1. A1 (fcc) Cu as an ideal crystal, uniaxial tension normal to (117) at 0 K, lateral lattice fixed, no shear, minimal cell (slip suppressed): GGA-PBEsol (remark: not checked against measurements) theoretical tensile strength from the maximum of the normal stress–strain curve 26.4 GPa
2. Mo (molybdenum) in Im-3m, ordered alloy formed by replacing 1 out of every 16 Mo atoms with Ta, neutral Mo15Ta supercell, space group Pm-3m, uniaxial tension along [100], transverse stresses relaxed: RPBE (remark: not checked against measurements; earlier instabilities weren't tested) theoretical tensile strength, taken at the first true-stress peak 27.1 GPa, critical engineering strain εc at peak tensile stress 12.5 %
3. perfect crystal of hcp Ru, uniaxial tension normal to (10-13) at 0 K, lateral lattice fixed, no shear, minimal cell (slip suppressed): RPBE (remark: not checked against measurements) theoretical tensile strength from the maximum of the normal stress–strain curve 35.4 GPa